Calculated properties

## RuCoCu2 [P4/mmm]
PBEsol+SOC results
magnetic moment: 0.5 Bohr magnetons per atom

## IrNi [R-3m], (10-10) face, thickness t = 3.8 Å
r2SCAN+rVV10 results
magnetic moment: 0.9 Bohr magnetons per atom

## Ni2AuCu [P4mm], (110) face, thickness t = 7.7 Å
r²SCAN results
magnetic moment: 0.3 Bohr magnetons per atom

## CoSb2O6 (cobalt antimonate) [P-31m]
HLE16 results
remark: not the ground state
magnetic moment: 0.3 Bohr magnetons per atom

## Ba2UMnS2O4 [I4/mmm]
HSE results
magnetic moment: 0.5 Bohr magnetons per atom

## Mg6MnGa2 [P-62m], (10-10) face, thickness t = 13.9 Å
GGA-PBEsol results
remark: not the ground state
magnetic moment: 0.4 Bohr magnetons per atom

## Mn2Fe3Ni2 [C2/m]
HSE results
remark: not the ground state
magnetic moment: 2.4 Bohr magnetons per atom

## Mn2Co4SnPb [P4/mmm]
r2SCAN+rVV10 results
magnetic moment: 1.3 Bohr magnetons per atom

## MnCoCdSi [P4mm], (110) face, thickness t = 3.9 Å
r2SCAN+rVV10 results
magnetic moment: 1.2 Bohr magnetons per atom

## rutile vanadium dioxide, (101) face, thickness t = 7.2 Å
WC results
magnetic moment: 0.3 Bohr magnetons per atom

## FeCo2B [Pnma], (010) surface, 9.8 Å film
r²SCAN results
magnetic moment: 1.4 Bohr magnetons per atom

## Heusler MnRu2Ga [Fm-3m]
GGA-PBEsol results
remark: not the ground state
magnetic moment: 0.5 Bohr magnetons per atom

## TaMn4Al3 [P4/mmm], (110) face, thickness t = 10.6 Å
r2SCAN+rVV10 results
magnetic moment: 1.5 Bohr magnetons per atom

## D03 Mg3Tb, (110) face, thickness t = 5.1 Å
PBEsol+SOC results
magnetic moment: 1.5 Bohr magnetons per atom

## CoAu5In4 [Cm], (010) face, thickness t = 6.6 Å
GGA-PBEsol results
remark: doubtful
magnetic moment: 0.1 Bohr magnetons per atom

## NdH2O2Cl [P21/m], (010) surface, 3.8 Å film
GGA-PBEsol results
magnetic moment: 0.5 Bohr magnetons per atom

## Ga2MnWO8 [Cmmm], (100) surface, 9.5 Å film
r2SCAN+rVV10 results
magnetic moment: 0.2 Bohr magnetons per atom

## V2MnRu3 [P4/mmm]
GGA-PBEsol results
remark: not the ground state
magnetic moment: 0.7 Bohr magnetons per atom

## MnPd2Pt2Zn3 [Pmmm]
HSE results
magnetic moment: 0.6 Bohr magnetons per atom

## HfTi2VO8 [Immm], (010) face, thickness t = 9.8 Å
vdW-DF2 results
magnetic moment: 0.1 Bohr magnetons per atom

## MoCr, (110)-oriented slab, thickness ~10 Å, Fe replacing the outermost Cr atoms
GGA-PBEsol results
remark: doubtful
magnetic moment: 0.1 Bohr magnetons per atom

## Fe2Si (diiron silicide) [P4/mmm]
BEEF-vdW results
magnetic moment: 0.8 Bohr magnetons per atom

## SrCuMnSe3 [P21/m], (010) surface, 7.8 Å film
GGA-PBEsol results
magnetic moment: 0.7 Bohr magnetons per atom

## TiMnS4 [P2/m], ultrathin sheet, 2 ML
HSE results
magnetic moment: 0.5 Bohr magnetons per atom

## Co2Ni7 [P-31m], (11-20) face, thickness t = 8.5 Å
HSE12 results
remark: doubtful: the run may have ended in a false, metastable or unconverged electronic or spin state
magnetic moment: 1.1 Bohr magnetons per atom

## VMnFeCo [F-43m], (110) face, thickness t = 6.0 Å
GGA-PBEsol results
remark: doubtful
magnetic moment: 1.2 Bohr magnetons per atom

## FeCo3Pd2 [P-3m1], (10-10) face, thickness t = 9.0 Å
r2SCAN+rVV10 results
magnetic moment: 1.6 Bohr magnetons per atom

## Fe7GaAl4 [P-3m1]
PBEsol+SOC results
magnetic moment: 1.0 Bohr magnetons per atom

## AmI2 (americium(II) iodide) [P21/c]
r²SCAN results
magnetic moment: 2.3 Bohr magnetons per atom

## Co3Pt2Al, (110)-oriented slab, t_film ≈ 8 Å, surface ∥ parent {110}_tet
SOGGA results
magnetic moment: 0.8 Bohr magnetons per atom

## Ba2PtNi [R3m], (11-20) face, thickness t = 6.5 Å
r²SCAN results
magnetic moment: 0.3 Bohr magnetons per atom

## YTi2Ir2, (100) film, about 8 Å thick (on the ordered crystal's own axes), with Pt for the outermost Ir
GGA-PBEsol results
magnetic moment: 0.1 Bohr magnetons per atom